First-principles data

With r2SCAN, we obtain for Y2Cu3GaAl4 in P-4m2 a minimum copper–aluminum bond distance d_min of 2.35 Å, a minimum gallium–aluminum bond distance d_min of 2.52 Å and a minimum yttrium–aluminum bond distance d_min of 3.13 Å. With r2SCAN+rVV10, we obtain for Rb₂KPbBr₆ in P2₁/c, No. 14 a magnetic moment per atom of 0.00 Bohr magnetons per atom.